DFT results

Task: estimate the DFT-PBEsol result for Ti2WAl (space group P4/mmm).
Answer: V/N 15.8 Å^3/atom

Q: What does AM05+U give for Cu2CrScO4 (space group P2/m) (on the lattice of Cu2CrGaO4)?
A: The maximum local spin moment is 2.989 Bohr magnetons.

Q: What does PET-OMat-S (machine-learned potential) give for CaPtBi2 (space group P-6m2) (remark: doubtful: the cell and its end members may not have kept one structure)?
A: The E_mix (ref. CaBi and PtBi, both P63/mmc) is 153.8 meV/atom.

Task: estimate the DFT-PBEsol result for MnGa2S2Se2 (space group P1).
Answer: ΔE_f -0.57 eV per atom